DFT results

gas-phase reaction PdCl2(cod) → PdCl2 + cod, cod: 1,5-cyclooctadiene; ωB97M(2)//PBE0-D3(BJ) (remark: not checked against measurements; spin-orbit coupling is treated only roughly); bond dissociation energy at 298 K (as an enthalpy) 305.9 kJ mol⁻¹